* ZnCd3Se4 in I-42m: DFT-LDA mean electron mass 0.12 m_e
* β-GaS in P6_3/mmc, hexagonal: revPBE+D3(BJ) mean electron mass 0.56 m_e
* GaBAsN in Cm, monoclinic: DFT (PBEsol) mean electron mass 0.38 m_e
* MgHgIn4S8 in F-43m: DFT (r2SCAN) mean electron mass 0.12 m_e
* H2Zn4AsPO10 in P1, triclinic: DFT (r2SCAN) mean electron mass 0.40 m_e
* Bi3SbSeTe5 in Cm, monoclinic, 2D slab, 2L: DFT-LDA mean electron mass 0.09 m_e
* Cs3Cd2PbF9 (cesium cadmium lead fluoride) in P-3m1, trigonal: PW91 mean electron mass 0.53 m_e
* ordered Zn0.75Cd0.25Ge0.5Si0.5O3 in P1, triclinic: DFT (r2SCAN) mean electron mass 0.28 m_e
* ordered MoS1.5Se0.5 in P2_1/m, monoclinic, 2D slab, 1-layer: optB88-vdW mean electron mass 0.53 m_e
* ordered Ba0.5Sr0.5HfO3 in I-42m, tetragonal: DFT (PBE) mean electron mass 0.63 m_e
* InAlO3 (indium aluminum oxide) in R32, rhombohedral: DFT (PBEsol) mean electron mass 0.26 m_e
* SnPtSSe3 in Pm, monoclinic, 2D slab, 2L: r2SCAN+rVV10 mean electron mass 0.94 m_e
* HfPtSSe3 in Pm, monoclinic, 2D slab, 2L: DFT-LDA (remark: doubtful) mean electron mass 0.49 m_e
* HfSnSe2S2 in Cm, monoclinic: PBE+D3(BJ) (remark: doubtful) mean electron mass 0.45 m_e
* RbKLa2Mg4O8 in I4/mmm: DFT (PBE) mean electron mass 0.33 m_e
* ScGaAl2O6 (scandium gallium aluminum oxide) in R3, rhombohedral: DFT (PBE) mean electron mass 0.47 m_e